DFT results

C2/m NbAs2(001) on F-43m CdS(110)
functional: r2SCAN+rVV10 with HSE06 band edges
remark: this method failed a lab check: a barrier's change between two metals on one substrate
electron barrier: -0.00735 eV
hole barrier: 2.12 eV

film of cubic PdCu3 (110) on hexagonal SrIn2P2 (0001)
functional: r2SCAN+rVV10
shortest distance across: 2.58 Å
interface dipole: 0.0285 eV

CaI2·2H2O (C2/m)
functional: r2SCAN+rVV10
work of adhesion to Ag(001) by r2SCAN+rVV10: 0.41 J/m²
energy of the interface with Ag(001) by r2SCAN+rVV10: 1.02 J/m²
wetting ratio with Ag(001) by r2SCAN+rVV10: 0.16

film of tetragonal SnO (001) on tetragonal Cu2ZnSnS4 (001), fit 2
functional: r2SCAN+rVV10
work of separation: 0.578 J/m²
shortest distance across: 2.64 Å
interface dipole: -0.767 eV

P63/mmc Ta3AlC2(0001) on I4/mmm ZrAl3(101)
functional: r2SCAN+rVV10
work of separation: 3.97 J/m²
shortest distance across: 2.50 Å
contact potential: 0.927 eV

MoZr on an amorphous HfO2 substrate
functional: r²SCAN
remark: a learned potential made the glass; this method failed a lab check: effective work function on HfO₂
effective work function: 3.56 eV

cubic Cu (111)/orthorhombic MgSiN2 (100) interface
functional: r2SCAN+rVV10 with HSE06 band edges
remark: this method failed a lab check: a barrier's change between two metals on one substrate
electron barrier: 3.16 eV
hole barrier: 2.42 eV

YSb on AlGaSb2(110)
functional: r²SCAN
interface energy: 0.622 J/m²

film of hexagonal NbN (10-10) on monoclinic MgWO4 (11-1)
functional: r2SCAN+rVV10
remark: this method failed a lab check: work of separation
work of separation: 0.904 J/m²

cubic PbSe (110)/cubic Rb2TeCl6 (110) interface
functional: r2SCAN+rVV10 with HSE06 band edges
valence offset (film less substrate): 1.84 eV
conduction offset (film less substrate): -0.928 eV

Ir (111)/SiO2 (100) (rutile type)
functional: r2SCAN+rVV10 with HSE06 band edges
electron barrier: 3.27 eV

film of cubic BAs (110) on orthorhombic CaZrO3 (001)
functional: r2SCAN+rVV10
work of separation: 1.79 J/m²
shortest distance across: 1.44 Å
interface dipole: 2.62 eV